Simulation summary

MoSiC2 in R3m, -2.4% biaxial strain in the (10-10) plane by PET-MAD-S 1.6 (machine-learned potential) -> cell volume per atom 11.2 Å³ per atom
In2NAs in P3m1 by DFT-PBEsol -> cell volume per atom 21.3 Å³ per atom